First-principles data

We ran PBE on Al3MnNi4 (#229) (remark: not the ground state; doubtful: it includes the strain energy of another functional's geometry) and found that its energy of mixing from NiAl and NiMn in the Pm-3m structure is -9.910 meV/atom.